Computed values

formula & case & functional & remark & Bader charge of the O atom (in the top atomic layer) [e] & Bader charge of the O atom (in the second atomic layer) [e] & Bader charge of the O atom (in the fourth atomic layer) [e] \\
\hline
SiC (4H polytype, (11-20) face, H-covered) & neutral O atom on C's site, A$_{cell}$ = 1.07 nm² & r2SCAN+rVV10 & includes a rearrangement of the surface; charges from the smooth valence density & -1.46 & -1.67 & -1.71 \\